DFT (PBE) predicts that a (11-20)-oriented surface of hafnium molybdenum iron antimonide HfMoFe2Sb2 (space group R3m, No. 160) (6.3 Å film) (remark: doubtful: it includes the strain energy of another functional's geometry) has a γ_surf of 1.80 J/m².
PBE+rVV10L gives pyrite-type CdS2(001) surface (12.6 Å film) (remark: doubtful: it includes the strain energy of another functional's geometry) a γ_surf of 0.36 J/m².
PBE+D3(BJ) gives a two-dimensional crystal of Bi2 S1 Se1 Te1 (space group R3m, No. 160) (1 layer) (remark: doubtful) an IP of 5.91 eV.
DFT (PBEsol) gives defect stannite ZnGa2S4(101) surface (18.6 Å film) a γ_surf of 0.62 J/m².
WC predicts that a (110)-oriented surface of Ti-Ag compound TiAg (space group P4/nmm, No. 129) (4.0 Å film) (remark: doubtful: it includes the strain energy of another functional's geometry) has a γ_surf of 1.89 J/m².
r2SCAN meta-GGA predicts that the (100) surface of rock-salt GeTe (space group Fm-3m) (18.0 Å film) (remark: doubtful: the cells may differ in a second way, such as a distortion that only some of them made, so their differences needn't come from the stated change) has an EA of 3.80 eV. Experiment gives GeTe (R3m) an electron affinity of 4.2 eV (2e+20 carriers per cm³, from Al-Al2O3-GeTe junction, tunnelling).
HSE06 hybrid DFT predicts that a (110)-oriented surface of scandium indium nitride ScInN2 (space group P4/mmm, No. 123) (6.9 Å film) has a computed electronic band gap of 0.47 eV.
HSE06@PBE gives tetragonal AgGaS2(110) surface (4.0 Å film) an IP of 7.06 eV.
HSE06 hybrid DFT predicts that the neutral As self-interstitial in As1 Ga1 In1 Sb1 (space group Pmm2, No. 25) (32-atom cell) has a largest atomic spin magnetic moment of 0.085 μB.
revPBE gives As1 Bi1 O6 Rb2 (space group Fm-3m, No. 225) a formation energy of -0.85 eV per atom.
PET-OMat-S (machine-learned potential) gives Ir1 S1 Sb1 (space group Pmn21, No. 31) a formation energy of -0.45 eV per atom.
PBE+D3(BJ) gives a two-dimensional crystal of Mo1 S3 Se1 W1 (space group Cm, No. 8) (2 layers) (remark: doubtful) an IP of 5.60 eV.